Simulation summary

r2SCAN on HSE06 geometries run on GaN, complex formed by a Mn atom occupying a Ga lattice site and an Al atom occupying a Ga lattice site, charge +1, spin 3/2, about C1 symmetry, nucleus: Mn with 4 N at 1.87 to 1.93 Å, part of the defect and with the most spin (remark: not checked against measurements; the sign means little, as η is near 1) finished: e²Qq/h (⁵⁵Mn) = 65.7 MHz